DFT results

PBEsol run on Na4Li2ZnGa2 [Cm] finished: mean Na–neighbor distance (10 nearest neighbors) = 3.241 Å, mean Li–neighbor distance (10 nearest neighbors) = 3.207 Å
PBEsol run on Heusler Ru2FeSn (1 1 0), 4.3 Å thick film finished: N(E) within ~0.2 eV of E_F = 1.432 states/eV per atom, spin polarization P close to the Fermi level = 19.47 %, maximum atom-resolved spin moment = 2.529 μ_B